r²SCAN run on hP6-tungsten diboride finished: magnetization M = 0.0 μB/atom
r²SCAN run on WFeB in Pnma, (101) surface finished: work function = 4.5 eV
r²SCAN run on V4Si in R32 finished: crystal density = 5.98 g/cm3, energy relative to the most stable decomposition products = -1 meV/atom, cohesive energy = 5.09 eV per atom, density of states at the Fermi level = 1.23 per eV per atom
r2SCAN+rVV10 run on Ni₂TeS in P3̄m1, trigonal finished: magnetization M = 0.0 μB/atom